According to r2SCAN, CaCoGe$_2$ in Cmcm, no. 63 has an atomic volume of 18.1 Å³/atom. At the PBE level, ScZrBi in I4/mmm, no. 139 shows a calculated electronic band gap of 0.00 eV.